aqueous [Pb(C2H5O7P2)(H2O)3]⁻, roughly square pyramidal, singlet, ligand bound by 2 phosphoryl O, protonated at alcohol O and phosphoryl O; ligand, in any protonation state: 1-hydroxyethane-1,1-diphosphonate by ωB97M-V/SMD//B3LYP-D4 with no outer waters => IAO charge on Pb 1.29 e, intrinsic atomic orbital charge on the 1-hydroxyethane-1,1-diphosphonate ligand -2.39 e, ⟨q<sub>IAO</sub>⟩ of the H₂O ligands 0.03 e, IAO charge on the most positive H 0.419 e